DFT results

Q: What does r2SCAN+rVV10 give for imidazole adsorbed on amorphous SiO2 with 2.1 OSiMe3 and 2.1 OH per nm² (molecularly adsorbed at 0.69 per nm²) (remark: distant slab atoms move, so it may depend on the cell's size; one small patch, and a learned potential made the glass; the surface is metastable, as it has a lower form)?
A: The closest H···N hydrogen-bonding contact, surface O-H as donor is 1.60 angstrom and the largest change in C-N bond length on adsorption is -0.012 angstrom.